When an O vacancy near the interface of SiO2 on both polar faces of 4H-SiC (depth 0.9 Å from interface 1 into amorphous SiO2, 4H-SiC Si face (0001)) is calculated with TASK (remark: one site in one model; a metastable level in HSE06; the same calculation in HSE06 missed its lab check), the thermodynamic transition level ε(+2/+1) relative to the 4H-SiC valence band maximum is 0.19 eV.